crystal & symmetry & functional & result \\
\hline
RbMnCl3 (rubidium manganese trichloride) & #221 & r2SCAN+U & average QTAIM charge of Rb 0.89 e; average QTAIM charge of Mn 1.47 e; average QTAIM charge of Cl -0.79 e \\
Sc2Zn5Ga & Cmcm & r2SCAN & per-atom electron population of the occupied Sc(3d) states 2.1; normalized first moment of the occupied Sc 3d projected density of states about EF -1.55 eV; per-atom electron population of the occupied Zn(3d) states 10; normalized first moment of the occupied Zn 3d projected density of states about EF -7.49 eV; per-atom electron population of the occupied Ga(4s) states 1.4; normalized first moment of the occupied Ga 4s projected density of states about EF -6.59 eV \\
Mn2Fe2Ru & C2/m & r2SCAN & E_form 0.00 eV/atom \\
Mo2NiRh6 & C2/m & r2SCAN & molybdenum 4d density of states at the Fermi energy per eV per molybdenum atom 0.87; nickel 3d density of states at the Fermi energy per eV per nickel atom 1.22; rhodium 4d density of states at the Fermi energy per eV per rhodium atom 0.82 \\